Calculated properties

## (010)-oriented CsMgInAs$_{2}$ surface (space group C2/m, no. 12), 4.4 Å film
N12-SX results
computed bandgap: 1.93 eV